DFT results

With r2SCAN meta-GGA, we obtain for 4H-SiC:Be (P63mc, [Be] = 1.3×10²¹ cm⁻³, 2.78% of C sites) (periodic array of neutral dopants, site beside 4 Si (quasi-cubic), at the undoped r2SCAN lattice, a competing form, moved to the site beside 4 Si (hexagonal), site symmetry 3m) (remark: not checked against measurements) an energy relative to the preferred form with site symmetry 3m of 0.02 eV, a mean nearest-neighbor distance of Be of 2.039 Å, a shortest nearest-neighbor distance of Be of 1.988 Å, a longest nearest-neighbor distance of Be of 2.056 Å, a displacement of Be from the lattice site of 0.07 Å and a magnetic moment per dopant of 2 μB.